{"formula": "Ba19Ga9N9(51-1)", "sg": "C2/m, monoclinic", "xc": "r²SCAN+rVV10", "electron work function [eV]": 2.10}
{"formula": "YPtAs(11-28)", "sg": "P6_3/mmc, hexagonal", "xc": "DFT (r2SCAN)", "electron work function [eV]": 3.94}
{"formula": "PtHf6Mo11O48", "sg": "Cm, monoclinic", "xc": "r²SCAN+rVV10", "formation energy from the elements [eV atom⁻¹]": -2.41}
{"formula": "LaVN3", "sg": "P1, triclinic", "xc": "DFT (r2SCAN)", "formation energy from the elements [eV atom⁻¹]": -1.26}
{"formula": "As2TeSe2", "sg": "C2/m, monoclinic", "lab value": "As2TeSe2 (amorphous): optical gap 1.01 eV (optical absorption edge)", "xc": "DD-r²SCANH with spin-orbit coupling", "calculated band-gap energy [eV]": 0.85}
{"formula": "Nb48C16As", "sg": "P1, triclinic", "case": "spin-restricted", "xc": "DFT (r2SCAN)", "formation energy from the elements [eV atom⁻¹]": -0.33}
{"formula": "TaRu2Be", "sg": "Fm-3m", "xc": "DFT (r2SCAN)", "volume per atom [A^3/atom]": 13.5}
{"formula": "Na3GdI2Br4", "sg": "P21/c", "case": "(101) surface", "xc": "DFT (r2SCAN)", "surface energy γ [J m⁻²]": 0.16}
{"formula": "Na3SrTa4O12", "sg": "Amm2, orthorhombic", "xc": "DFT (r2SCAN)", "formation energy from the elements [eV atom⁻¹]": -2.98}
{"formula": "Zn2TeSe", "sg": "P-4m2, tetragonal", "xc": "HSE06+D3", "total magnetic moment per atom [μB/atom]": 0.00}
{"formula": "Nd5Ni6In11(010)", "sg": "Cmmm, orthorhombic", "case": "spin-restricted", "xc": "DFT (r2SCAN)", "electron work function [eV]": 4.14}
{"formula": "Zr12Cu12O4S", "sg": "F-43m", "case": "no spin", "xc": "DFT (r2SCAN)", "volume per atom [A^3/atom]": 14.8}
{"formula": "Pb15Tm8ZnSb8O48(10-1)", "sg": "P1, triclinic", "xc": "DFT (r2SCAN)", "surface energy γ [J m⁻²]": 0.84}
{"formula": "Zr2FeSi2(20-1)", "sg": "C2/m, monoclinic", "xc": "DFT (r2SCAN)", "remark": "on (20−1), O next to Zr, H to Fe and Zr", "DFT-r2SCAN reaction barrier for H2O dissociation from the adsorbed molecular precursor [eV]": 0.46, "r2SCAN energy of H2O fragments coadsorbed on neighboring sites [eV]": -1.50, "r²SCAN transition state energy for dissociative chemisorption of H2O [eV]": -0.505}
{"formula": "MoSi", "sg": "P4/nmm", "xc": "DFT (r2SCAN)", "total magnetic moment per atom [μB/atom]": 0.00}
{"formula": "langasite-type La3Ga5SnO14(10-10)", "xc": "r²SCAN+rVV10", "remark": "from the mean of two faces 0.9 eV apart; about 1.0 eV less on a face of like energy; a learned potential puts a cut that couldn't be used 0.20 J/m² lower", "EA (semi-local DFT) [eV]": 3.44, "ionization potential (semilocal DFT) [eV]": 7.54}
{"formula": "Ba16Sn7GeS32", "sg": "P1, triclinic", "xc": "DFT (r2SCAN)", "ε∞ (r2SCAN)": 4.95}
{"formula": "aluminum antimonate", "sg": "Pbcn, orthorhombic", "xc": "DFT (r2SCAN)", "total magnetic moment per atom [μB/atom]": 0.00}
{"formula": "La2PbTe", "sg": "P4/mmm, tetragonal", "xc": "r²SCAN+rVV10", "total magnetic moment per atom [μB/atom]": 0.00}
{"formula": "Ti2In3", "sg": "P4/m, tetragonal", "xc": "DFT-PBEsol", "modulus of rigidity [GPa]": 55, "Young's modulus E [GPa]": 138}
{"formula": "SrNi10P6", "sg": "Pnma, orthorhombic", "xc": "DFT (r2SCAN)", "total magnetic moment per atom [μB/atom]": 0.00}
{"formula": "Cs2CdSnO4", "sg": "I-4", "xc": "r²SCAN+rVV10", "theoretical density [g/cc]": 5.64, "energy relative to competing phases [meV/atom]": 67, "cohesive energy [eV atom⁻¹]": 3.86}
{"formula": "caesium zirconate", "sg": "Cmcm, orthorhombic", "xc": "DFT (r2SCAN)", "electron polaron level depth (E_CBM − ε_pol) [eV]": 0.72, "electron self-trapping energy [eV]": 0.09, "E_CBM − E_level for an electron self-trapped on zirconium [eV]": 0.72}
{"formula": "La7YAg8O16", "sg": "R-3m, rhombohedral", "xc": "B3LYP", "formation energy from the elements [eV atom⁻¹]": -2.48}